Calculated properties

Calculations on SnSi6Ge5 [P1] with DFT-PBEsol yield a density of 4.584 g/cm³, a mean distance to the nearest neighbour of 2.429 Å, a lattice constant a of 5.865 Å, a lattice constant b of 5.876 Å, a lattice constant c of 6.839 Å and a mean distance from Ge to its 4 nearest neighbours of 2.493 Å.
With WC, we obtain for cadmium incorporated on the zinc sublattice in Cu₄Zn₃ intermetallic [R-3] (1 out of 12) (remark: doubtful: it includes the strain energy of another functional's geometry) a substitution energy of 0.62 eV.
Calculations on the (100) surface of Cs2MoOCl5 [I4mm] (10.7 Å film) with DFT-PBEsol yield an electron affinity of 4.80 eV.
Calculations on a neutral carbon self-interstitial in zirconium aluminum carbide (Zr₃AlC) [Cmcm] (30 atoms per supercell, pure elements as reference) with optB88-vdW (remark: doubtful: it includes the strain energy of another functional's geometry) yield a formation energy of -0.40 eV.
Calculations on the (0 1 0) surface of iridium indium bismuth oxide (IrIn₂BiO₈) [Cmmm] (t_film = 10.4 Å) with optB88-vdW (remark: not the ground state; doubtful: it includes the strain energy of another functional's geometry) yield a surface energy of 0.66 J/m².
Calculations on the (1 1 1) surface of zirconium indium nitride (Zr₆In₂N) [Fm-3m] (t_film = 5.1 Å) with PET-OMAD-S (machine-learned potential) yield a surface energy of 1.57 J/m².
Calculations on the (0 1 0) surface of Sc₂Pt₂Ga₃Al intermetallic [Cm] (t_film = 8.4 Å) with hybrid DFT (HSE06) yield a calculated band gap of 0.00 eV.
With DFT (r2SCAN), we obtain for a neutral In vacancy (site 1 of 2) in MnPt12In3 [P4/mmm] (32-atom cell) a density of states within about 0.4 eV of the Fermi level of 0.732 states/eV per atom, a spin polarisation near the Fermi level of 6.93 %, a net spin moment of the cell of 8.68 μB and a largest spin moment on one atom of 4.016 μB.
With r²SCAN+rVV10, we obtain for C₂MnN₂S₂ [P-1] a lattice constant a of 3.843 Å, a lattice constant b of 5.655 Å and a lattice constant c of 6.098 Å.
With DFT-PBEsol, we obtain for hafnium incorporated on the titanium sublattice (site 1 of 2) in niobium titanium oxide (NbTi₃O₈) [C2/m] (1 out of 12) a density of states within about 0.4 eV of the Fermi level of 0.461 states/eV per atom.
Calculations on Ge₂O₈SiSn [Imm2] with rigid-ion Morse (force field) yield a volume of 9.8 Å³ per atom.
With DFT-PBEsol, we obtain for the (11-20) surface of potassium copper iridium hydride (K₂CuIrH₆) [P-3m1] (t_film = 5.6 Å) an ionization potential of 3.22 eV.